Calculated properties

- hexagonal GaIrSc [P-62m]: vdW-DF-C09 density of states within about 0.2 eV of the Fermi level 0.662 states/eV per atom
- CuAu-ordered copper indium sulfide: B3LYP calculated widest gap near the Fermi level 1.414 eV, calculated gap between filled and empty levels 1.414 eV; vs observed: CuInS2 (I-42d): band gap 1.53 eV (bulk)
- rhombohedral IMo<sub>3</sub>S<sub>3</sub> [R-3], neutral sulfur self-interstitial, 28-atom supercell: r2SCAN+SOC density of states within about 0.4 eV of the Fermi level 0.456 states/eV per atom
- orthorhombic Br<sub>5</sub>Fr<sub>4</sub>Rb [Immm], (010) face, film 10.9 angstroms in thickness: sX-LDA electron affinity 1.88 eV